Computed values

| Formula | Method | Remark | Distance to the nearest Co atom (at its lowest site) [Å] | Height above the clean surface's outermost atom (at its lowest site) [Å] | Bader charge (at its lowest site) [e] | Magnitude of its Hirshfeld spin moment (at its lowest site) [μB] |
|---|---|---|---|---|---|---|
| single Co adatom on the Co_0.75Ag_0.25 surface alloy on Co(0001) (alloyed in the top layer only) | RPBE | the added element's arrangement is assumed | 2.31 | 0.94 | 0.04 | 2.12 |
| single Ru adatom on the Cu(111) surface whose outermost layer is one-quarter Co | DFT (PBEsol) | a lower site may have been missed; the added element's arrangement is assumed | 2.15 | 1.68 | -0.01 | 2.01 |